compound; symmetry; functional; remark; energy of mixing from MgB2C2 and CdB2C2 in the Pnnm structure [meV/atom]
ordered Mg₀.₅Cd₀.₅B₂C₂; P2/m; HSE06; doubtful: it includes the strain energy of another functional's geometry; 6.690